Simulation summary

| compound | space group | theory | result |
|---|---|---|---|
| Rb₂Au₃As₂ | No. 164 | HSE06 | calculated band gap 1.15 eV |
| LiGaH₄ | No. 15 | r2SCAN | volume 10.9 Å³ per atom |
| C₃H₂N₂Cl₁₂ | No. 1 | r2SCAN+D4 | energy above competing phases 133 meV/atom |
| FeCr₃S₆ | No. 146 | r2SCAN | lead of parallel spins with both orders on one structure -178.7 meV per magnetic atom; change of the lead of parallel spins for each 1% more volume 7.88 meV per magnetic atom; size of the moments with parallel spins over that in the opposed order 1.04 |